1. a shorted capacitor of tetragonal (P4mm) PbTiO3 (001) between Fe(001) electrodes, 17 cation planes thick, ending in TiO2, bcc Fe strained to fit the film, abrupt single-domain model, at the interface that the polarization points away from: r2SCAN+rVV10 (remark: not checked against measurements) interplanar distance from the film's interfacial cation layer to the nearest electrode plane 2.29 Å, corrugation of the electrode plane nearest the film 0.00 Å, net Bader charge on the half of the electrode adjacent to the interface 3.58 e/nm², mean magnetic moment in the electrode's first plane 3.10 μB, average net charge on the film's outermost oxygen atoms from Bader analysis -1.23 e, height of the film's outermost O atom relative to its last cation plane 0.36 Å
2. ferroelectric o-phase (Pca21) ZrO₂ (111) layer between two grounded Ru (0001) contacts, 8 cation planes thick, hcp Ru strained to fit the film, abrupt single-domain model, polarization counted from cubic fluorite, at the interface that the polarization points away from: r2SCAN+rVV10 (remark: not checked against measurements) interplanar distance from the film's interfacial cation layer to the nearest electrode plane 2.89 Å, corrugation of the electrode plane nearest the film 0.16 Å, net Bader charge on the half of the electrode adjacent to the interface 1.38 e/nm², average net charge on the film's outermost oxygen atoms from Bader analysis -1.25 e, height of the film's outermost O atom relative to its last cation plane 0.98 Å
3. parallel-plate capacitor of wurtzite-type Al₀.₆₇Sc₀.₃₃N(0001) with both Mo(110) plates grounded, 8 cation planes thick, ordered alloy with zigzag chains of the rarer cation, bcc Mo strained to fit the film, abrupt single-domain model, with Sc in place of all the outermost cations at its top interface, polarized toward the top interface, at the interface that the polarization points toward: r2SCAN+rVV10 (remark: not checked against measurements) interplanar distance from the film's interfacial cation layer to the nearest electrode plane 2.88 Å, corrugation of the electrode plane nearest the film 0.10 Å, net Bader charge on the half of the electrode adjacent to the interface -4.02 e/nm², average net charge on the film's outermost nitrogen atoms from Bader analysis -1.88 e, height of the film's outermost N atom relative to its last cation plane -0.66 Å
4. zero-bias junction of FE Hf₀.₅Zr₀.₅O₂(001) (Pca2_1) with Ta-terminated TaN(111) on both sides, 8 cation planes thick, ordered alloy, rock-salt TaN strained to fit the film, abrupt single-domain model, polarization counted from cubic fluorite, with 1/2 O removed and 1/2 N added for each outermost cation at its top interface, polarized toward the top interface, at the interface that the polarization points away from: r2SCAN+rVV10 (remark: not checked against measurements; an electrode reconstructed) interplanar distance from the film's interfacial cation layer to the nearest electrode plane 2.78 Å, corrugation of the electrode plane nearest the film 0.12 Å, net Bader charge on the half of the electrode adjacent to the interface 4.94 e/nm², average net charge on the film's outermost oxygen atoms from Bader analysis -1.35 e, height of the film's outermost O atom relative to its last cation plane 1.57 Å
5. a shorted capacitor of polar (Pca21) Hf0.5Zr0.5O2 (001) between Ti-ended TiN(111) electrodes, 8 cation planes thick, ordered alloy, rock-salt TiN strained to fit the film, abrupt single-domain model, polarization counted from cubic fluorite, with La in place of all the outermost cations and 1/2 O removed for each outermost cation at its top interface, polarized away from the top interface, at the interface that the polarization points away from: r2SCAN+rVV10 (remark: not checked against measurements; the film became distorted at an interface; the film reconstructed here) interplanar distance from the film's interfacial cation layer to the nearest electrode plane 3.13 Å, corrugation of the electrode plane nearest the film 0.15 Å, net Bader charge on the half of the electrode adjacent to the interface 2.94 e/nm², average net charge on the film's outermost oxygen atoms from Bader analysis -1.43 e, height of the film's outermost O atom relative to its last cation plane 1.93 Å
6. a shorted capacitor of polar (Pca21) Hf0.5Zr0.5O2 (001) between RuAl(110) electrodes, 8 cation planes thick, ordered alloy, CsCl-type RuAl strained to fit the film, abrupt single-domain model, polarization counted from cubic fluorite, with 1/2 O removed and 1/2 N added for each outermost cation at its top interface, polarized away from the top interface, at the interface that the polarization points away from: r2SCAN+rVV10 (remark: not checked against measurements) interplanar distance from the film's interfacial cation layer to the nearest electrode plane 2.74 Å, corrugation of the electrode plane nearest the film 0.32 Å, net Bader charge on the half of the electrode adjacent to the interface 5.11 e/nm², average net charge on the film's outermost nitrogen atoms from Bader analysis -1.61 e, average net charge on the film's outermost oxygen atoms from Bader analysis -1.44 e, height of the film's outermost N atom relative to its last cation plane 1.66 Å
7. a shorted capacitor of wurtzite Zn0.67Mg0.33O (0001) between Ta(110) electrodes, 8 cation planes thick, ordered alloy with zigzag chains of the rarer cation, bcc Ta strained to fit the film, single domain, at the interface that the polarization points toward: r2SCAN+rVV10 (remark: not checked against measurements; an interface reacted; the film reconstructed here) interplanar distance from the film's interfacial cation layer to the nearest electrode plane 2.55 Å, corrugation of the electrode plane nearest the film 0.14 Å, net Bader charge on the half of the electrode adjacent to the interface 5.55 e/nm², average net charge on the film's outermost oxygen atoms from Bader analysis -1.42 e, height of the film's outermost O atom relative to its last cation plane 1.50 Å
8. shorted capacitor of polar (Pca21) Hf0.5Zr0.5O2 (001) on Ti-ended TiN(111) and under Ir(111), 8 cation planes thick, ordered alloy, rock-salt TiN and fcc Ir strained to fit the film, abrupt single-domain model, polarization counted from cubic fluorite, polarized toward the top interface, at the interface that the polarization points toward: r2SCAN+rVV10 (remark: not checked against measurements; the top electrode is strained by up to 6.9%) interplanar distance from the film's interfacial cation layer to the nearest electrode plane 2.34 Å, corrugation of the electrode plane nearest the film 0.09 Å, net Bader charge on the half of the electrode adjacent to the interface -2.42 e/nm², average net charge on the film's outermost oxygen atoms from Bader analysis -1.18 e, height of the film's outermost O atom relative to its last cation plane 0.23 Å
9. a shorted capacitor of polar (Pca21) ZrO2 (001) between Ti-ended TiN(111) electrodes, 10 cation planes thick, rock-salt TiN strained to fit the film, abrupt single-domain model, polarization counted from cubic fluorite, at the interface that the polarization points toward: r2SCAN+rVV10 (remark: not checked against measurements; the film reconstructed here) interplanar distance from the film's interfacial cation layer to the nearest electrode plane 2.60 Å, corrugation of the electrode plane nearest the film 0.28 Å, net Bader charge on the half of the electrode adjacent to the interface 5.72 e/nm², average net charge on the film's outermost oxygen atoms from Bader analysis -1.42 e, height of the film's outermost O atom relative to its last cation plane 1.52 Å
10. a shorted capacitor of tetragonal (P4mm) PbZr0.5Ti0.5O3 (001) between Ni-ended NiAl(001) electrodes, 17 cation planes thick, ending in PbO, ordered alloy, CsCl-type NiAl strained to fit the film, abrupt single-domain model, at the interface that the polarization points away from: r2SCAN+rVV10 (remark: not checked against measurements) interplanar distance from the film's interfacial cation layer to the nearest electrode plane 2.43 Å, corrugation of the electrode plane nearest the film 0.25 Å, net Bader charge on the half of the electrode adjacent to the interface 2.06 e/nm², average net charge on the film's outermost oxygen atoms from Bader analysis -1.17 e, height of the film's outermost O atom relative to its last cation plane 0.56 Å